Crystal & Case & Method & Remark & Net s spin on the atom (in its PAW sphere) [electrons] & Net p spin on the atom (in its PAW sphere) [electrons] & Net d spin on the atom (in its PAW sphere) [electrons] \\
\hline
a-InGaZnO4 cooled at a rate of 270 × 10¹² K/s & In atom (neighbours O at 2.00, 2.12, 2.13 and 2.18 Å; H at 1.93 Å; nearest metal Ga at 3.08 Å; 1.93 Å from the defect) at an O vacancy holding one H (charge 0; as H on metal; the missing O was bonded to 2 In and 1 Zn; nearest metals In at 1.8 Å, In at 2.0 Å, In at 2.6 Å, Ga at 3.2 Å and Ga at 3.3 Å) & r2SCAN & a learned potential made the glass; this form is never the stable one in HSE06 & 0.005 & 0.007 & 0.002 \\